Computed values

TiPdP in Pnma, orthorhombic / r²SCAN / Curie point: 138 K / magnon stiffness: 138 meV Å² / exchange constant A: 1.0 pJ/m
Sc6Fe2Cu in Immm / r²SCAN / Curie point: 479 K / magnetic ordering temperature in the mean-field approximation: 905 K / Curie–Weiss temperature: 905 K / energy span of the magnon dispersion: 381 meV
Sc5ZrIn2 in Pbam / r²SCAN / Curie point: 278 K / magnetic ordering temperature in the mean-field approximation: 429 K / Curie–Weiss temperature: 405 K / magnon stiffness: 368 meV Å² / exchange constant A: 3.5 pJ/m
RbEuF3 in R-3c / r²SCAN+U / Curie point: 1.1 K / magnetic ordering temperature in the mean-field approximation: 1.5 K / Curie–Weiss temperature: 1.5 K / energy span of the magnon dispersion: 0.21 meV / magnon stiffness: 0.43 meV Å² / exchange constant A: 0.01 pJ/m
TiMn in Pm-3m, cubic / r²SCAN / Curie point: 814 K / magnetic ordering temperature in the mean-field approximation: 986 K / Curie–Weiss temperature: 985 K / energy span of the magnon dispersion: 577 meV / magnon stiffness: 1280 meV Å² / exchange constant A: 18 pJ/m
Ti3Fe2Al3 in P-62m, hexagonal / r²SCAN / Curie point: 410 K
Sc6MnGa2 in P-62m, hexagonal / r²SCAN / Curie point: 719 K
RuPt6Zn in P4/mmm, tetragonal / r²SCAN / Curie point: 311 K / magnetic ordering temperature in the mean-field approximation: 607 K / Curie–Weiss temperature: 147 K
AgMnO3 in Cmmm / r²SCAN / Curie point: 331 K / magnetic ordering temperature in the mean-field approximation: 378 K / Curie–Weiss temperature: 378 K / energy span of the magnon dispersion: 118 meV / magnon stiffness: 439 meV Å² / exchange constant A: 7.2 pJ/m
potassium hexabromoiridate(IV) in C2/m, monoclinic / r²SCAN / Curie point: 91 K / magnetic ordering temperature in the mean-field approximation: 128 K / Curie–Weiss temperature: 128 K / magnon stiffness: 411 meV Å² / exchange constant A: 0.63 pJ/m
Ba2TiIrO6 in Fm-3m, cubic / r²SCAN / Curie point: 218 K / magnetic ordering temperature in the mean-field approximation: 311 K / Curie–Weiss temperature: 311 K / magnon stiffness: 473 meV Å² / exchange constant A: 1.5 pJ/m
ScTiRh in P4/nmm, tetragonal / r²SCAN / Curie point: 217 K / magnon stiffness: 290 meV Å² / exchange constant A: 1.5 pJ/m
Eu2Nb2O7 in C2/m, monoclinic / r²SCAN+U / Curie point: 7.6 K / magnetic ordering temperature in the mean-field approximation: 12 K / Curie–Weiss temperature: 12 K / energy span of the magnon dispersion: 1.7 meV / magnon stiffness: 2.4 meV Å² / exchange constant A: 0.07 pJ/m
Sr3Mn2RuO9 in P-3m1, trigonal / r²SCAN / Curie point: 449 K / magnetic ordering temperature in the mean-field approximation: 564 K / Curie–Weiss temperature: 120 K / energy span of the magnon dispersion: 151 meV / magnon stiffness: 811 meV Å² / exchange constant A: 7.4 pJ/m
L12 TaCo3 / r²SCAN / Curie point: 271 K / magnon stiffness: 311 meV Å² / exchange constant A: 4.8 pJ/m
Eu3Si2S8 in R-3c, rhombohedral / r²SCAN+U / Curie point: 19 K / magnetic ordering temperature in the mean-field approximation: 24 K / Curie–Weiss temperature: 24 K / energy span of the magnon dispersion: 2.7 meV / magnon stiffness: 9.6 meV Å² / exchange constant A: 0.24 pJ/m